DFT results

formula & symmetry & system & theory & result \\
\hline
Pt2Ni3Pb4 & P3m1 & - & DFT-r2SCAN & average DOS within approximately ±0.2 eV of the Fermi level 0.504 states/eV per atom \\
TiZnSn & No. 194 & - & DFT-HSE06 & average DOS within approximately ±0.2 eV of the Fermi level 0.380 states/eV per atom; degree of spin polarisation around E$_F$ 34.22 %; maximum local spin moment 1.108 μ_B \\
RhAgNiAl$_5$ & No. 156 & - & LDA+SOC & average DOS within approximately ±0.2 eV of the Fermi level 0.244 states/eV per atom \\
Nb$_8$Fe & No. 69 & external pressure of 4 GPa & DFT-r2SCAN & average DOS within approximately ±0.2 eV of the Fermi level 0.948 states/eV per atom \\